Calculated properties

Within DD-r2SCAN, Au on Si's site in 3C-SiC [F-43m] (net spin 2 μB at charge -1 and 1 μB at charge -2) (remark: the spin is unsure) is found to have a configuration-coordinate difference ΔQ between the q = -1 and q = -2 equilibrium geometries of 0.94 amu^½ Å and a largest single-atom relaxation between charge states -1 and -2 of 0.05 angstrom.